Calculated properties

NbS [P-3m1, trigonal], point defect Pb_Nb, sublattice concentration 1/18 by hybrid DFT (HSE06) => density of states within about 0.4 eV of the Fermi level 0.450 states/eV per atom
Y5Ge3 [P63/mcm], Sc substituting for Ge, 8.33% Sc by DFT (PBEsol) => density of states within about 0.4 eV of the Fermi level 0.822 states/eV per atom
Sc10Ge4N3 [I4/mmm, tetragonal], neutral point defect V_Ge (12-fold site), 34 atoms per supercell by DFT (PBEsol) => density of states within about 0.4 eV of the Fermi level 0.690 states/eV per atom
U2Ir2Sn [P4/mbm], neutral Sn vacancy, 30-atom cell by DFT (r2SCAN) => density of states within about 0.4 eV of the Fermi level 1.312 states/eV per atom, spin polarisation near the Fermi level 50.44 %, net spin moment of the cell 21.28 μB, largest spin moment on one atom 1.843 μB
Ca2CuZn4Ge3 [C222, orthorhombic] by vdW-DF3-opt1 => density of states within about 0.4 eV of the Fermi level 0.259 states/eV per atom
Ti5Cu3 [P4/mmm, tetragonal], point defect Mg_Ti (site 2 of 3), sublattice concentration 1/20 by DFT (PBEsol) => density of states within about 0.4 eV of the Fermi level 0.996 states/eV per atom
ScZrSnC [P-6m2, hexagonal] by revTPSS => density of states within about 0.4 eV of the Fermi level 0.356 states/eV per atom
Sc6GeAs2Te3 [P-1, triclinic], neutral point defect V_Te (site 1 of 2), 36 atoms per supercell by HISS => density of states within about 0.4 eV of the Fermi level 0.325 states/eV per atom
V6PtGa [Pm-3, cubic], point defect Al_Ga, sublattice concentration 1/4 by hybrid DFT (HSE06) => density of states within about 0.4 eV of the Fermi level 0.689 states/eV per atom
Cu6Pd2Sn3 [C2/m, monoclinic] by DFT (PBEsol) => density of states within about 0.4 eV of the Fermi level 0.294 states/eV per atom, energy of mixing from Pd8Sn3 and Cu8Sn3 in the C2/m structure -38.46 meV/atom
PtCu6 [R-3, rhombohedral], neutral point defect O_i, 28 atoms per supercell by DFT (r2SCAN) => density of states within about 0.4 eV of the Fermi level 0.293 states/eV per atom
SrCa3Pt [Pm-3m, cubic], neutral point defect Sr_Ca, 40 atoms per supercell by DFT (PBEsol) => density of states within about 0.4 eV of the Fermi level 0.668 states/eV per atom
W3Pd13 [Amm2, orthorhombic] by DFT (r2SCAN) => density of states within about 0.4 eV of the Fermi level 0.723 states/eV per atom
Zr6CN5 [C2/m], As substituting for N (site 2 of 3), 6.67% As by DFT (PBEsol) => density of states within about 0.4 eV of the Fermi level 0.310 states/eV per atom
Zr2TaNbNi4Ge8 [I4mm, tetragonal] by DFT (PBEsol) => density of states within about 0.4 eV of the Fermi level 0.620 states/eV per atom, shear modulus (Hill average) 83.55 GPa, Young's modulus (Hill average) 211.9 GPa, highest zone-centre vibration of the computed cell 280.1 cm⁻¹, energy of mixing from ZrNbNi2Ge4 and ZrTaNi2Ge4 in the P4mm structure -0.308 meV/atom, Poisson's ratio (Hill average) 0.268
NbNi2Sn [Fm-3m, cubic], point defect In_Sn, sublattice concentration 1/8 by DFT (PBEsol) => density of states within about 0.4 eV of the Fermi level 0.659 states/eV per atom